{"formula": "an adatom of In on free-standing monolayer 1T-PtS2", "xc": "r²SCAN+rVV10", "remark": "not checked against measurements", "binding energy of the free neutral atom to the sheet (positive if bound) [eV]": 1.89}